- aluminum nitride AlN (P6₃mc, #186), ordered alloy with yttrium at a site fraction x = 1/8 on the aluminum sublattice, WZ structure, P3m1 Al₇YN₈ cell, charge state q = 0: r2SCAN mean a-axis lattice parameter in terms of the host cell 3.199 angstrom, mean cell parameter c, normalised to the host cell 5.073 angstrom, solute-induced change in volume ΔV per atom of yttrium, referenced to the pure matrix 13.7 Å3
- Si (Fd3̄m, #227), ordered alloy with tin at a site fraction x = 1/8 on the silicon sublattice, neutral Si₇Sn supercell, space group P4̄3m: PBEsol mean a-axis lattice parameter in terms of the host cell 5.570 angstrom